Cd4MnSe5 in R3m, rhombohedral (under 2 GPa pressure) was studied in LDA, where its net moment equals 0.5 μB per atom.